First-principles data

We ran hybrid DFT (HSE06) on Y2Na2B2TeO10 (space group P2_1/c) and found that its theoretical smallest direct band-gap energy Eg,dir is 5.09 eV.
When olivine MgLiAsO4 is calculated with hybrid DFT (HSE06), the theoretical smallest direct band-gap energy Eg,dir is 5.85 eV, the theoretical energy gap including spin-orbit interaction is 5.85 eV, the theoretical density is 3.73 g/cm^3 and the decomposition energy (negative if stable) is 7 meV per atom.